First-principles data

| formula | case | method | remark | difference in zero-point energy between products and reactants (products minus reactants) [eV] |
|---|---|---|---|---|
| otherwise clean Si(001)-2×1 | reaction GeH3* → GeH2* + H* (decomposition of an adsorbed fragment; the group's H moves to a surface Si atom that is three or more bonds from its site, and its Ge atom bonds to a surface Si atom that is two bonds from its site) at the two atoms of one dimer (Si-GeH3 and Si-H), 2.36 nm² cell | r²SCAN+rVV10 | the path was followed in a higher electronic state | 0.01 |